| compound | system | method | result |
|---|---|---|---|
| gaseous Al(SiH3)2⁻ | singlet, anion of: bis(silyl)aluminium | ωB97X-D3(BJ) | distance from the aluminum centre to a ligand silicon atom 2.526 Å; θ(Si–Al–Si) 83 degrees |
| gas-phase conversion of AlCl3 to Al(SiH3)Cl2 via silylation by SiH4 with release of HCl | - | ωB97X-D3(BJ) | d(Al–Si) of the new bond in the first product 2.42 Å; Mayer bond order of the new Al-Si bond in the first product 0.97; Hirshfeld partial charge on the Al atom of the first product 0.45 e; H–Cl internuclear separation for the new bond in the second-listed product 1.28 Å; Mayer bond order between the newly bonded H and Cl atoms in the second product 0.99 |
| gas-phase conversion of AlH(CH3)2 to AlH(SiCl3)(CH3) via silylation by SiHCl3 with release of CH4 | - | ωB97X-D3(BJ) | d(Al–Si) of the new bond in the first product 2.44 Å; Mayer bond order of the new Al-Si bond in the first product 0.82; Hirshfeld partial charge on the Al atom of the first product 0.49 e; H–C internuclear separation for the new bond in the second-listed product 1.10 Å; Mayer bond order between the newly bonded H and C atoms in the second product 1.00 |
| gaseous Al(SiCl3)Cl2⁺ | doublet, rearranged, cation of: dichloro(trichlorosilyl)aluminium | ωB97X-D3(BJ) | Al–Si distance 3.489 Å; minimum Al-Cl distance 2.021 Å |